DFT results

Ni2GaGe3 [No. 115]; r²SCAN; modulus of rigidity 42 GPa; Young's modulus E 112 GPa
Nb4CoSi [P4/mcc], (102) surface, no spin; r²SCAN; surface energy σ 2.68 J/m²